First-principles data

r²SCAN+rVV10 predicts that a bilayer of WSSe (Se-W-S from the bottom) on WSSe (S-W-Se from the bottom) in AbA AbA stacking (under a vertical pressure of 8 GPa, sites lettered from the bottom, anions in capitals) (remark: not checked against measurements) has an energy (enthalpy) difference with respect to the AbA BcB configuration of 299.70 meV per unit cell and an interlayer gap Δz between the interfacial atomic planes of 3.311 angstrom.